According to r2SCAN meta-GGA, Ca2PdGa3 [Fmmm, orthorhombic] has a minimum palladium–gallium bond distance d_min of 2.54 Å and a minimum calcium–gallium bond distance d_min of 3.14 Å.

According to r2SCAN meta-GGA, Ti2Ta8Ru [C2/m, monoclinic] has a minimum tantalum–ruthenium bond distance d_min of 2.75 Å and a minimum titanium–tantalum bond distance d_min of 2.79 Å.

At the r2SCAN+U level, LiUF5 [I41/a, tetragonal] shows a minimum lithium–fluorine bond distance d_min of 1.89 Å and a minimum uranium–fluorine bond distance d_min of 2.24 Å.

At the r2SCAN+rVV10 level, EuGe2I6 [C2/m, monoclinic] shows a minimum germanium–iodine bond distance d_min of 2.97 Å and a minimum europium–iodine bond distance d_min of 3.19 Å.

At the r2SCAN+rVV10 level, C8H12CdCl2N6O6 [P-1, triclinic] shows a dNN(C–C) of 1.37 Å, a minimum cadmium–nitrogen bond distance d_min of 2.31 Å, a minimum cadmium–oxygen bond distance d_min of 2.33 Å, a minimum hydrogen–chlorine bond distance d_min of 2.42 Å and a minimum cadmium–chlorine bond distance d_min of 2.59 Å.

At the r2SCAN meta-GGA level, PdPtB [Pmn21, orthorhombic] shows a minimum platinum–boron bond distance d_min of 2.10 Å and a minimum palladium–boron bond distance d_min of 2.15 Å.

According to r2SCAN meta-GGA, Pb2B2O5 [P1, triclinic] has a minimum boron–oxygen bond distance d_min of 1.36 Å and a minimum lead–oxygen bond distance d_min of 2.24 Å.

At the r2SCAN+rVV10 level, KPdInCl6 [P312, trigonal] shows a minimum palladium–chlorine bond distance d_min of 2.52 Å, a minimum indium–chlorine bond distance d_min of 2.53 Å and a minimum potassium–chlorine bond distance d_min of 3.07 Å.

At the r2SCAN meta-GGA level, V2Pd8Ge [Immm, orthorhombic] shows a minimum palladium–germanium bond distance d_min of 2.38 Å, a dNN(Pd–Pd) of 2.66 Å and a minimum vanadium–palladium bond distance d_min of 2.67 Å.

At the r2SCAN+rVV10 level, CsTlY2Se4 [P-6m2, hexagonal] shows a minimum yttrium–selenium bond distance d_min of 2.88 Å, a minimum thallium–selenium bond distance d_min of 3.30 Å and a minimum cesium–selenium bond distance d_min of 3.55 Å.

According to r2SCAN meta-GGA, Sr8Mg2Zn [C2/m, monoclinic] has a minimum strontium–zinc bond distance d_min of 3.30 Å and a minimum strontium–magnesium bond distance d_min of 3.57 Å.

According to r2SCAN meta-GGA, AgAu5Zn8 [I-4] has a minimum silver–zinc bond distance d_min of 2.61 Å and a minimum gold–zinc bond distance d_min of 2.62 Å.

According to r2SCAN meta-GGA, La2Fe2B2C [C2/m] has a minimum iron–carbon bond distance d_min of 1.80 Å, a minimum iron–boron bond distance d_min of 2.02 Å and a minimum lanthanum–carbon bond distance d_min of 2.62 Å.

According to r2SCAN+rVV10, La2YBi3 [Immm, orthorhombic] has a minimum yttrium–bismuth bond distance d_min of 3.19 Å and a minimum lanthanum–bismuth bond distance d_min of 3.27 Å.

According to r2SCAN meta-GGA, Ti4CrGe3 [I4/mcm, tetragonal] has a dNN(Cr–Cr) of 2.50 Å, a dNN(Ge–Ge) of 2.50 Å, a minimum chromium–germanium bond distance d_min of 2.55 Å and a minimum titanium–germanium bond distance d_min of 2.65 Å.

According to r2SCAN meta-GGA, Cr2MnGeN [Pmm2] has a minimum manganese–nitrogen bond distance d_min of 1.98 Å, a minimum chromium–nitrogen bond distance d_min of 2.00 Å and a minimum chromium–germanium bond distance d_min of 2.67 Å.

At the r2SCAN meta-GGA level, La3BeScS7 [P63, hexagonal] shows a minimum beryllium–sulfur bond distance d_min of 2.13 Å, a minimum scandium–sulfur bond distance d_min of 2.56 Å and a minimum lanthanum–sulfur bond distance d_min of 2.78 Å.

According to r2SCAN meta-GGA, Mg4Rh3Ag [R-3m] has a minimum magnesium–rhodium bond distance d_min of 2.62 Å and a minimum magnesium–silver bond distance d_min of 2.74 Å.

According to r2SCAN meta-GGA, Mg4TaRh5 [P4/mmm, tetragonal] has a minimum magnesium–rhodium bond distance d_min of 2.64 Å and a minimum tantalum–rhodium bond distance d_min of 2.66 Å.

According to r2SCAN meta-GGA, Zr2Cr3Si [Cmcm, orthorhombic] has a dNN(Cr–Cr) of 2.48 Å, a minimum chromium–silicon bond distance d_min of 2.58 Å and a minimum zirconium–chromium bond distance d_min of 2.94 Å.

At the r2SCAN+rVV10 level, magnesium antimonide [Fdd2, orthorhombic] shows a minimum magnesium–antimony bond distance d_min of 2.84 Å.

At the r2SCAN+rVV10 level, PmTeCl [P4/nmm] shows a minimum promethium–chlorine bond distance d_min of 2.95 Å and a minimum promethium–tellurium bond distance d_min of 3.23 Å.

At the r2SCAN+rVV10 level, RbCaCuCl4 [P21/m, monoclinic] shows a minimum copper–chlorine bond distance d_min of 2.25 Å, a minimum calcium–chlorine bond distance d_min of 2.69 Å and a minimum rubidium–chlorine bond distance d_min of 3.10 Å.

According to r2SCAN+rVV10, AlNbCl8 [Cmcm, orthorhombic] has a minimum aluminum–chlorine bond distance d_min of 2.10 Å and a minimum niobium–chlorine bond distance d_min of 2.24 Å.

According to r2SCAN meta-GGA, Ba4Pt5P5 [Cmcm, orthorhombic] has a dNN(P–P) of 2.38 Å, a minimum platinum–phosphorus bond distance d_min of 2.39 Å and a minimum barium–platinum bond distance d_min of 3.26 Å.

According to r2SCAN meta-GGA, Ca3Pt5Al6 [Pmmn, orthorhombic] has a minimum platinum–aluminum bond distance d_min of 2.52 Å, a minimum calcium–aluminum bond distance d_min of 2.97 Å and a minimum calcium–platinum bond distance d_min of 2.99 Å.

According to r2SCAN+rVV10, KH7C3O3 [C2/m, monoclinic] has a minimum hydrogen–oxygen bond distance d_min of 1.04 Å, a minimum hydrogen–carbon bond distance d_min of 1.10 Å, a minimum carbon–oxygen bond distance d_min of 1.40 Å and a minimum potassium–oxygen bond distance d_min of 2.69 Å.

According to r2SCAN meta-GGA, ScIrZnGa [F-43m, cubic] has a minimum iridium–zinc bond distance d_min of 2.69 Å, a minimum scandium–gallium bond distance d_min of 2.69 Å and a minimum scandium–zinc bond distance d_min of 2.69 Å.

At the r2SCAN+rVV10 level, C20H19F [P-1, triclinic] shows a minimum carbon–hydrogen bond distance d_min of 1.08 Å, a dNN(C–C) of 1.34 Å and a minimum carbon–fluorine bond distance d_min of 1.36 Å.

At the r2SCAN meta-GGA level, Sr3PdAu2 [Cmmm, orthorhombic] shows a minimum strontium–palladium bond distance d_min of 3.22 Å and a minimum strontium–gold bond distance d_min of 3.26 Å.

According to r2SCAN+U, Ca3Cu2O4Cl2 [I4/mmm, tetragonal] has a minimum copper–oxygen bond distance d_min of 1.93 Å, a minimum calcium–oxygen bond distance d_min of 2.46 Å and a minimum copper–chlorine bond distance d_min of 2.76 Å.

According to r2SCAN meta-GGA, TiPo [P63/mmc] has a minimum titanium–polonium bond distance d_min of 2.97 Å.